| formula | symmetry | case | method | result | observed |
|---|---|---|---|---|---|
| Al4AsSb3 | R3m | +2% biaxial strain in the (0001) plane | PBEsol | harmonic mean of the directional hole effective masses 0.437 m₀; strain energy E$_s$ 7.994 meV atom⁻¹; average in-plane stress (σ$_{xx}$ + σ$_{yy}$)/2 (tensile > 0) 2.260 GPa | - |
| bismuth pentafluoride | I4/m | - | PBE+D3(BJ) | lattice parameter c 4.336 Å; density ρ 5.228 g cm⁻³; mean nearest-neighbour distance 2.020 Å | a = 6.565, c = 4.23 Å (tetragonal), density = 5400 kg/m³ (298 K) |
| Al$_4$PAsSb$_2$ | P3m1 | - | HSE06 | calculated band gap 0.92 eV | - |
| NbWMo$_2$Se$_8$ | P$\bar{6}$m2 | +0.75% [1$\bar{1}$00] uniaxial strain | rev-vdW-DF2 | DOS within ~0.4 eV of E$_F$ 0.247 states/eV per atom | - |